Computed values

hybrid DFT (HSE06) gives Na2TlInCl4 in Imma, no. 74 a m_e* of 0.55 m_e.